Simulation summary

According to r²SCAN, the (001) surface of NaCl-type GaP (film thickness 7.6 Å) has a mean distance to the nearest neighbour of 2.519 Å, a distance between the film's outermost nuclei of 5.221 Å and a shortest distance between two atoms of 2.477 Å.
At the HSE level, the (100) surface of TaW₂B₄ (Immm) (film thickness 7.7 Å) shows a density of states within about 0.2 eV of the Fermi level of 0.381 states/eV per atom.
At the DFT-LDA level, the Hᵢ× defect in ScZr₄ (C2/m) (30-site supercell, μ_Sc at the Sc-rich limit) (remark: doubtful: it includes the strain energy of another functional's geometry) shows a formation energy of -1.04 eV.
At the r2SCAN+SOC level, the (110) surface of HfIrSn (F4̄3m) (film thickness 4.5 Å) shows a work function of 4.31 eV.